| Compound | System | Theory | (+1/0) level relative to the valence band maximum [eV] | Rate of change with pressure of ET − EV for the (+1/0) level [meV/GPa] | Pressure coefficient of the depth of the (+1/0) charge transition level below the conduction band edge [meV/GPa] |
|---|---|---|---|---|---|
| cubic diamond (carbon) | Ge–N complex (GeC–NC), lowest-energy configuration for each charge state | DFT-HSE06 | 3.66 | 12 | -6 |